SrGdCuSe3 [Pnma] by r2SCAN+rVV10 → unsigned quadrupole coupling constant (QCC) of Gd 40.5 MHz, maximum gadolinium nuclear quadrupole resonance (NQR) frequency 21.0 MHz, electric field gradient V_zz at Cu -1.00 ×10²¹ V/m², EFG asymmetry (Cu) 0.64, unsigned quadrupole coupling constant (QCC) of Cu 5.30 MHz, maximum copper nuclear quadrupole resonance (NQR) frequency 2.82 MHz